DFT results

Sc<sub>4</sub>ZrS (space group C2/c)
functional: MACE-MPA-0 (machine-learned potential)
G<sub>Hill</sub>: 29.62 GPa
aggregate Young's modulus Y (VRH): 77.10 GPa
Poisson's ratio (Voigt–Reuss–Hill average): 0.301
polycrystalline longitudinal sound velocity: 5.351 km/s
polycrystalline transverse sound velocity: 2.854 km/s
Debye temperature Θ<sub>D</sub> from the average sound velocity: 333.5 K

PbS<sub>2</sub> (space group P6<sub>3</sub>mc)
functional: r2SCAN+rVV10
G<sub>Hill</sub>: 17.43 GPa
aggregate Young's modulus Y (VRH): 44.73 GPa
c<sub>11</sub>: 98.74 GPa
c<sub>12</sub>: 36.61 GPa
c<sub>13</sub>: 18.39 GPa

ordered Sn<sub>0.375</sub>Si<sub>0.625</sub> (space group Pmm2)
functional: GFN1-xTB (tight binding)
G<sub>Hill</sub>: 25.96 GPa
aggregate Young's modulus Y (VRH): 69.77 GPa
Poisson's ratio (Voigt–Reuss–Hill average): 0.344
H<sub>V</sub> (empirical estimate): 3.920 GPa
polycrystalline longitudinal sound velocity: 5.194 km/s
polycrystalline transverse sound velocity: 2.533 km/s

W<sub>5</sub>TaNi<sub>2</sub> (space group P-4m2)
functional: EAM (force field)
G<sub>Hill</sub>: 102.9 GPa
aggregate Young's modulus Y (VRH): 268.7 GPa
c<sub>11</sub>: 452.5 GPa
c<sub>12</sub>: 112.2 GPa
c<sub>13</sub>: 118.0 GPa
c<sub>33</sub>: 469.7 GPa

Y<sub>2</sub>CoNi<sub>4</sub>Sn<sub>3</sub> (space group P-4m2)
functional: PET-OMat-S (machine-learned potential)
G<sub>Hill</sub>: 13.70 GPa
aggregate Young's modulus Y (VRH): 39.32 GPa
c<sub>11</sub>: 111.3 GPa
c<sub>12</sub>: 84.44 GPa
c<sub>13</sub>: 105.9 GPa
c<sub>33</sub>: 137.4 GPa

In<sub>2</sub>Si<sub>2</sub>S<sub>5</sub>O (space group Cm)
functional: SevenNet-l3i5 (machine-learned potential)
G<sub>Hill</sub>: 24.67 GPa
aggregate Young's modulus Y (VRH): 63.40 GPa
Poisson's ratio (Voigt–Reuss–Hill average): 0.285
polycrystalline longitudinal sound velocity: 4.735 km/s
polycrystalline transverse sound velocity: 2.596 km/s
Debye temperature Θ<sub>D</sub> from the average sound velocity: 312.5 K

TaMoW2Co8 (space group P3m1)
functional: PBEsol
G<sub>Hill</sub>: 142.4 GPa
aggregate Young's modulus Y (VRH): 369.3 GPa
c<sub>11</sub>: 530.0 GPa
c<sub>12</sub>: 201.1 GPa
c<sub>13</sub>: 182.7 GPa
c<sub>33</sub>: 529.6 GPa

Ga<sub>4</sub>Al<sub>3</sub>Sb<sub>2</sub>As<sub>5</sub> (space group Imm2)
functional: PET-OMAD-S (machine-learned potential)
G<sub>Hill</sub>: 33.91 GPa
aggregate Young's modulus Y (VRH): 85.32 GPa
Poisson's ratio (Voigt–Reuss–Hill average): 0.258
H<sub>V</sub> (empirical estimate): 5.121 GPa
polycrystalline longitudinal sound velocity: 4.676 km/s
polycrystalline transverse sound velocity: 2.671 km/s

InAl<sub>4</sub>PSb<sub>4</sub> (space group R3m)
functional: MACE-MPA-0 (machine-learned potential)
G<sub>Hill</sub>: 22.99 GPa
aggregate Young's modulus Y (VRH): 60.14 GPa
c<sub>11</sub>: 85.47 GPa
c<sub>12</sub>: 35.67 GPa
c<sub>13</sub>: 32.25 GPa
c<sub>33</sub>: 99.63 GPa

AgLiZnGeTe4 (space group I-4)
functional: PET-OMAD-S (machine-learned potential)
G<sub>Hill</sub>: 15.74 GPa
aggregate Young's modulus Y (VRH): 41.40 GPa
c<sub>11</sub>: 51.79 GPa
c<sub>12</sub>: 28.57 GPa
c<sub>13</sub>: 31.36 GPa
c<sub>33</sub>: 49.73 GPa

MnFeCo<sub>3</sub>Ni<sub>2</sub>Pd (space group C2/c)
functional: PET-OMat-S (machine-learned potential)
G<sub>Hill</sub>: 76.85 GPa
aggregate Young's modulus Y (VRH): 200.3 GPa
frequency of the highest optical mode at Γ in the computed cell: 300.5 cm^-1
energy relative to the ordered P-1 structure: -2.720 meV per atom
Poisson's ratio (Voigt–Reuss–Hill average): 0.303
polycrystalline longitudinal sound velocity: 5.499 km/s

RuRhNi3Al5 (space group P4mm)
functional: PET-OMat-S (machine-learned potential)
G<sub>Hill</sub>: 86.88 GPa
aggregate Young's modulus Y (VRH): 222.8 GPa
c<sub>11</sub>: 247.1 GPa
c<sub>12</sub>: 127.4 GPa
c<sub>13</sub>: 132.6 GPa
c<sub>33</sub>: 253.6 GPa

Mn5Zn (space group Cmmm), on the lattice of Mn5Al
functional: PET-OMat-S (machine-learned potential)
G<sub>Hill</sub>: 54.59 GPa
aggregate Young's modulus Y (VRH): 140.1 GPa
Poisson's ratio (Voigt–Reuss–Hill average): 0.284
polycrystalline longitudinal sound velocity: 4.680 km/s
polycrystalline transverse sound velocity: 2.572 km/s
Debye temperature Θ<sub>D</sub> from the average sound velocity: 379.2 K

C<sub>5</sub>H<sub>3</sub>I<sub>2</sub>N (space group Fmm2)
functional: r2SCAN+D3(BJ)
G<sub>Hill</sub>: 4.44 GPa
aggregate Young's modulus Y (VRH): 11.65 GPa
Poisson's ratio (Voigt–Reuss–Hill average): 0.312

HgZn<sub>2</sub>S<sub>2</sub>Te (space group P3m1)
functional: Stillinger-Weber (force field)
G<sub>Hill</sub>: 28.02 GPa
aggregate Young's modulus Y (VRH): 76.22 GPa
c<sub>11</sub>: 146.2 GPa
c<sub>12</sub>: 79.57 GPa
c<sub>13</sub>: 65.02 GPa
c<sub>33</sub>: 116.2 GPa

InTi<sub>4</sub>NiSe<sub>8</sub> (space group F-43m)
functional: PET-OMat-S (machine-learned potential)
G<sub>Hill</sub>: 23.57 GPa
aggregate Young's modulus Y (VRH): 63.95 GPa
c<sub>11</sub>: 106.7 GPa
c<sub>12</sub>: 57.93 GPa
c<sub>44</sub>: 23.04 GPa
Poisson's ratio (Voigt–Reuss–Hill average): 0.356

FeCo3Ge (space group Cmcm)
functional: SevenNet-l3i5 (machine-learned potential)
G<sub>Hill</sub>: 50.27 GPa
aggregate Young's modulus Y (VRH): 140.0 GPa
Poisson's ratio (Voigt–Reuss–Hill average): 0.393
polycrystalline longitudinal sound velocity: 5.681 km/s
polycrystalline transverse sound velocity: 2.389 km/s
Debye temperature Θ<sub>D</sub> from the average sound velocity: 356.2 K

Lu<sub>3</sub>NiGa<sub>2</sub>In<sub>3</sub> (space group P-62m)
functional: PET-OMat-S (machine-learned potential)
G<sub>Hill</sub>: 49.78 GPa
aggregate Young's modulus Y (VRH): 123.0 GPa
c<sub>11</sub>: 140.5 GPa
c<sub>12</sub>: 42.21 GPa
c<sub>13</sub>: 56.53 GPa
c<sub>33</sub>: 107.6 GPa

Ni<sub>7</sub>Hg (space group Fm-3m)
functional: MACE-MPA-0 (machine-learned potential)
G<sub>Hill</sub>: 79.64 GPa
aggregate Young's modulus Y (VRH): 207.8 GPa
c<sub>11</sub>: 241.7 GPa
c<sub>12</sub>: 144.9 GPa
c<sub>44</sub>: 111.2 GPa
Poisson's ratio (Voigt–Reuss–Hill average): 0.304

TiSi2-type RuAl<sub>2</sub>
functional: r2SCAN
G<sub>Hill</sub>: 114.9 GPa
aggregate Young's modulus Y (VRH): 285.3 GPa
Poisson's ratio (Voigt–Reuss–Hill average): 0.241
polycrystalline longitudinal sound velocity: 7.348 km/s
polycrystalline transverse sound velocity: 4.290 km/s

Bi<sub>2</sub>Sb<sub>2</sub>Te<sub>3</sub> (space group R-3m)
functional: rVV10
G<sub>Hill</sub>: 19.82 GPa
aggregate Young's modulus Y (VRH): 50.31 GPa
c<sub>11</sub>: 70.16 GPa
c<sub>12</sub>: 21.66 GPa
c<sub>13</sub>: 26.19 GPa
c<sub>33</sub>: 44.43 GPa

Cu2NiAl2B2 (space group Cmmm)
functional: SevenNet-l3i5 (machine-learned potential)
G<sub>Hill</sub>: 44.80 GPa
aggregate Young's modulus Y (VRH): 122.4 GPa
Poisson's ratio (Voigt–Reuss–Hill average): 0.366
polycrystalline longitudinal sound velocity: 6.067 km/s
polycrystalline transverse sound velocity: 2.787 km/s
Debye temperature Θ<sub>D</sub> from the average sound velocity: 423.6 K

TaMnNi<sub>6</sub> (space group P4/mmm)
functional: PBEsol
G<sub>Hill</sub>: 108.5 GPa
aggregate Young's modulus Y (VRH): 280.2 GPa
c<sub>11</sub>: 392.3 GPa
c<sub>12</sub>: 105.3 GPa
c<sub>13</sub>: 176.0 GPa
c<sub>33</sub>: 322.4 GPa

ScTaRu (space group Pmmm)
functional: PET-OMat-S (machine-learned potential)
G<sub>Hill</sub>: 74.71 GPa
aggregate Young's modulus Y (VRH): 192.7 GPa
Poisson's ratio (Voigt–Reuss–Hill average): 0.290
polycrystalline longitudinal sound velocity: 4.929 km/s
polycrystalline transverse sound velocity: 2.683 km/s
Debye temperature Θ<sub>D</sub> from the average sound velocity: 343.6 K